{"compound": "bare (010) β-Ga₂O₃", "system": "surface Ga atom (bonded to 3 O, and to O of the adsorbate; 0.1 Å below the adsorbate-free surface's top heavy atom) beside intact adsorbed acetylacetone (enol), coverage 0.73 per nm²", "method": "HSE06 ΔSCF on r2SCAN+rVV10 geometries", "remark": "its lab check passed, but had no case like this; the surface is metastable, as it has a lower form; its calibration, in a metal, may not carry over; at best metastable, as a reacted form is lower; a bond of the surface opens", "core-level Ga 2p3/2 binding energy (from the vacuum level of the adsorbate-free surface, calibrated to one measured line) [eV]": 1122.95}